Computed values

Cd6SeSTe4 (space group P3), +2.4% uniaxial strain along [1-100], other dimensions held
functional: LDA
strain energy: 3.389 meV per atom
stress along the uniaxial loading direction (positive for tension): 1.647 GPa

ordered HgSe0.5Te0.5 (space group P3m1), +2.4% strain applied along the [11-20] axis
functional: LDA
strain energy: 1.972 meV per atom
stress along the uniaxial loading direction (positive for tension): 0.866 GPa

ordered Ti0.5Hf0.5O2 (space group F-43m), ε_biax = -0.5% in the (001) plane
functional: PBEsol
strain energy: 0.242 meV per atom
mean in-plane stress (negative in compression): -0.290 GPa

ordered Ta0.5Nb0.5P (space group Pmm2), shear strain of +3.6% between the [001] and [010] directions
functional: SevenNet-0 (machine-learned potential)
strain energy: 6.383 meV per atom
stress in shear: 3.533 GPa

In6AlSb7 (space group R3), ε_biax = -2.4% in the (0001) plane
functional: PET-OMat-S (machine-learned potential)
strain energy: 10.92 meV per atom
mean in-plane stress (negative in compression): -2.128 GPa

scandium aluminate (space group R32), ε_biax = +1.5% in the (10-10) plane
functional: LDA
strain energy: 5.176 meV per atom
mean in-plane stress (negative in compression): 5.577 GPa

La3Al3N2O6 (space group Cm), +2.4% strain along the [001] axis, no transverse cell relaxation
functional: PBEsol
strain energy: 5.188 meV per atom
stress along the uniaxial loading direction (positive for tension): 4.793 GPa

W2Mo2S3Se5 (space group P3m1), ε_biax = +1.6% in the (0001) plane
functional: GFN1-xTB (tight binding)
strain energy: 5.382 meV per atom
mean in-plane stress (negative in compression): 2.855 GPa

Sc2Zn2CP2 (space group P-6m2), ε_biax = -3.6% in the (0001) plane
functional: PET-MAD-S 1.6 (machine-learned potential)
strain energy: 33.01 meV per atom
mean in-plane stress (negative in compression): -9.300 GPa

MgHgZn2Te4 (space group P-4m2), -2.25% uniaxial strain along [100], other dimensions held
functional: PET-OMat-S (machine-learned potential)
strain energy: 3.349 meV per atom
stress along the uniaxial loading direction (positive for tension): -1.504 GPa

Sn2SeTe (space group P4/mmm), +2.25% biaxial strain in the (100) plane
functional: r2SCAN+rVV10
strain energy: 8.561 meV per atom
mean in-plane stress (negative in compression): 1.939 GPa

hcp rhodium (space group P63/mmc), +0.5% strain applied along the [0001] axis
functional: GFN1-xTB (tight binding)
strain energy: 0.082 meV per atom
stress along the uniaxial loading direction (positive for tension): 0.642 GPa